r²SCAN on HSE06 geometries predicts that Si on N's site in beta-Si3N4 (P63/m) (charge +2, spin 1/2, on the N site with 3 Si at a mean 1.73 Å, about C1 symmetry, nucleus: Si with 3 N at 1.70 to 1.72 Å and 1 Si at 2.22 Å, 2.22 Å from the atom with the most spin) (remark: the isotropic part lacks core polarization) has an isotropic hyperfine constant a(²⁹Si) of -17.7 MHz and an axial component b of the ²⁹Si hyperfine tensor (A∥ = a + 2b) of -4.51 MHz.

DFT-HSE06 predicts that Cl_O in a-In₂O₃ (O site initially coordinated by four In (2.10, 2.18, 2.21, 2.22 Å), Fermi level at the CBM, chemical potentials from ½Cl₂ and ½O₂) (remark: a learned potential made the glass; not checked against measurements; one site in one model) has an E_f (q = +1) of 1.13 eV.

ωB97M-V//ωB97X-D3(BJ) gives gaseous Co(NH2NH)(tmeda)Cl (tmeda: tetramethylethylenediamine) a ground-state spin degeneracy 2S+1 of 4.

r²SCAN ΔSCF gives an O atom (neighbours Ga at 1.87 Å (which has 4 O), Zn at 1.92 Å (3 O), Zn at 2.08 Å (4 O), Zn at 2.19 Å (5 O)) in InGaZnO₄ in the amorphous state (undefected host, quenched structure no. 8) (remark: not checked against measurements; a learned potential made the glass) a ΔEB(O 1s) with respect to the pristine-film O average of 0.36 eV.

RPBE predicts that an aluminum self-interstitial (Alᵢ) in orthorhombic Al₆Re (Cmcm) (remark: not checked against measurements) has an effective formation energy at 300 °C and exact stoichiometry of 1.39 eV.

CCSD(T)//ωB97X-D3(BJ) gives dissociative attachment (e + CoBr → Co + Br⁻, gas phase) (remark: not checked against measurements) a thermochemical onset at 0 K of 0.24 eV.

r²SCAN ΔSCF on r²SCAN+rVV10 geometries gives a surface Ir atom (bonded to 9 Ir, and to Cl of the adsorbate; 0.1 Å above the adsorbate-free surface's top heavy atom; one of 2 alike) beside intact adsorbed ZrCl4 on bare Ir(111) (coverage 0.98 per nm²) (remark: its lab check passed, but had no case like this) an Ir 4f7/2 binding energy (referenced to the Fermi level, calibrated to one measured line) of 60.57 eV, an Ir 4f7/2 BE shift from the substrate signal of -0.24 eV, an Ir 4f7/2 XPS shift due to initial-state effects, measured from the substrate's own peak of -0.27 eV and a ΔBE_final(Ir 4f7/2) vs. substrate peak of 0.03 eV.

r²SCAN+rVV10 gives the tetragonal P42/nmc phase of ZrO₂ with 3.12% of the O sublattice left vacant without charge compensation (relaxed lattice, Zr₃₂O₆₂ simulation cell) (remark: not checked against measurements) a smallest pseudocubic lattice constant of 5.077 Å, a median of the three pseudocubic lattice parameters of 5.077 Å and a longest edge of the pseudocubic cell of 5.190 Å.